According to r2SCAN meta-GGA, LiBaBi in P4/nmm has a computed E_gap of 0.46 eV.
At the BEEF-vdW level, LaRh₂NiGa₄ intermetallic in R3̄m shows a computed E_gap of 0.00 eV.
At the HSE06 hybrid DFT level, a (111)-oriented alpha-Po surface (thickness t = 11.4 Å) shows a computed E_gap of 0.00 eV. In experiments on bulk Po (Pm-3m), the band gap is 0 eV (metallic, no gap).
According to DFT (PBEsol), the (100) surface of CdHg3ZnSe5 in Imm2 (8.5 Å film) has a computed E_gap of 0.77 eV.